First-principles data

* Fe2PCl (P4mm), sheet, 2 layers: rev-vdW-DF2 mean distance to the closest neighbouring atom 2.317 angstrom, vertical height h between the lowest and highest atoms 8.899 angstrom, mean interlayer distance 5.683 angstrom
* monoclinic Hg3Mg3SeS5 (#8): PET-OMat-S (machine-learned potential) atomic volume 26 A^3/atom
* monoclinic ReWS4 (#12): DFT (LDA) density of states within about 0.4 eV of the Fermi energy 0.428 states/eV per atom
* rhombohedral AlInCdO4(11-20) slab (#160), 8.3 Å thin film: DFT-PBEsol calculated smallest direct gap 1.290 eV